Simulation summary

AlBN2 [#8], (010) slab, 6.8 Å thick film / optB88-vdW / electron affinity 3.10 eV
rock-salt KCl [Fm-3m], (001) surface, 9.4 Å film / AM05 (remark: doubtful) / electron affinity 2.57 eV; vs measured: KCl (Fm-3m): electron affinity 0.38 eV (single crystal, additively coloured crystal with K colloids, 300-450 C, assuming metal work function 2.2 eV, electronic conductivity temperature dependence)
silicon, (001) slab, H-capped slab of thickness 6.8 Å / DFT-PBEsol / electron affinity 3.68 eV
rhombohedral BiAlO3 [#161], (11-20) slab, 10.8 Å thick film / DFT-PBE / electron affinity 3.31 eV